Simulation summary

Formula & Symmetry & System & Method & Remark & Result \\
\hline
FeCN2 & P6_3/mmc & - & PBEsol & not the ground state & density of states within about 0.2 eV of the Fermi level 0.555 states/eV per atom; spin polarisation near the Fermi level -45.97 %; largest spin moment on one atom 3.260 μB \\
CaV2O6 & C2/m & substitutional Ge impurity at the O site (Ge_O) (site 3 of 3), 1 of 18 replaced & AM05 & doubtful: differences from other cells or methods may come from unequal k-meshes, smearings or other settings & largest spin moment on one atom 0.630 μB \\
In3Ga3SeTe5 & Cm & 2D sheet, thickness 1 layer & HSE06+D3 & - & cleavage energy 0.18 J/m2 \\
Ba3W2O9 & R-3c & As substituting for W, 1 in 4 & PBEsol & - & calculated widest gap near the Fermi level 3.369 eV; calculated gap between filled and empty levels 0.000 eV \\